At the PBEsol (partly with r²SCAN force constants) + T-matrix and Boltzmann transport level, a phosphorus-on-oxygen substitution in wurtzite beryllium monoxide (q = -1, defect density 1×10²⁰ cm⁻³, without phonon-carrier scattering, orientational average) (remark: the same calculation in r2SCAN missed its lab check on dopants that give free carriers; the defect's scattering is probably a little low; the change in the bonds probably reaches beyond the atoms calculated) shows a phonon thermal conductivity at 300 K with mean free paths limited to 20 nm by boundary scattering of 41.9 W/(m·K), a phonon thermal conductivity at 300 K with mean free paths limited to 100 nm by boundary scattering of 86.5 W/(m·K) and a phonon thermal conductivity at 300 K with mean free paths limited to 1000 nm by boundary scattering of 138 W/(m·K).

At the r²SCAN + T-matrix and Boltzmann transport level, a boron-on-nitrogen substitution in AlN (aluminium nitride) (-2 charge state, excluding phonon scattering by free carriers, isotropic average) (remark: this method missed its lab check on dopants that give free carriers; the defect's scattering is probably a little low; the change in the bonds probably reaches beyond the atoms calculated) shows a phononic thermal conductivity at 300 K with 1 × 10¹⁷ defects per cubic centimeter of 344 W/(m·K), a lattice thermal conductivity κL (300 K, 1e18 defects/cm³) of 339 W/(m·K), a 300 K lattice thermal conductivity at a defect density of 1E19 cm-3 of 306 W/(m·K), a lattice contribution to the thermal conductivity at 300 K with 1 × 10²⁰ defects per cm³ of 188 W/(m·K) and a phonon thermal conductivity at 300 K and a defect density of 1 × 10²¹ cm⁻³ of 67.0 W/(m·K).

At the HSE06 (partly with r²SCAN force constants) + T-matrix and Boltzmann transport level, silicon in an interstitial position in zinc-blende boron monophosphide (space group F-43m, no. 216) (charge q = 0, n_def = 1×10²⁰ cm⁻³) (remark: the same calculation in r2SCAN missed its lab check; from a small supercell, whose images affect the defect strongly) shows a κL (300 K, massless defect, IFC perturbation only) of 207 W/(m·K).

According to PBEsol (partly with r²SCAN force constants) + T-matrix and Boltzmann transport, Si on O's site in alpha-Al2O3 (space group R-3c) (charge +4, Si relaxed off the site, like an interstitial beside a vacancy, no free-carrier scattering, 1e20 defects/cm³) (remark: the same calculation in r2SCAN missed its lab check on dopants that give free carriers; the defect's scattering is probably a little low) has a lattice thermal conductivity perpendicular to the c axis at 300 K of 23.3 W/(m·K) and a κL ∥ c at 300 K of 23.5 W/(m·K).